{"compound": "NiCo₇Si₁₆", "space_group": "#225", "method": "DFT (r2SCAN)", "formation energy [eV/atom]": -0.41}
{"compound": "2H-moly disulfide", "method": "rev-vdW-DF2", "formation energy [eV/atom]": -0.95, "measured": "formation enthalpy -276.1 kJ/mol (single crystal, 298 K)"}
{"compound": "Ca4Sn4Te7Se", "space_group": "P4mm", "method": "DFT (r2SCAN)", "formation energy [eV/atom]": -1.11}
{"compound": "reidite (ZrSiO4)", "space_group": "I41/a", "method": "DFT (r2SCAN)", "formation energy [eV/atom]": -3.35, "measured": "ZrSiO4 (phase not stated): formation enthalpy -2034.7 kJ/mol (298 K)"}